{"formula": "Ta4Ti2CN5", "sg": "P3m1", "xc": "HSE06", "theoretical band gap [eV]": 0.00}
{"formula": "AlB4N5", "sg": "R3m", "case": "under an applied pressure of 20 GPa", "xc": "WC", "theoretical band gap [eV]": 2.63}